DFT results

At the r2SCAN level, an O atom (bonded to 1 Ga and 3 Zn; 2.98 Å from the defect) at interstitial H (charge -1; as H on metal; nearest metals Zn at 1.7 Å, In at 1.8 Å, Zn at 2.9 Å, Ga at 3.2 Å and In at 3.4 Å) in a-InGaZnO₄ (cooling rate 270 K/ps) (remark: not checked against measurements; a learned potential made the glass; usually not the lowest form at this charge; includes a lasting rearrangement of the glass; without the cell's charged background, about 0.2 eV higher per unit of positive charge; with the core hole its sign may differ) shows an initial-state O 1s core-level binding energy shift relative to the O average in the defect-free film of 0.51 eV and an initial-state contribution to the O 1s binding energy shift, referenced to the same atom with no defect present of 0.28 eV.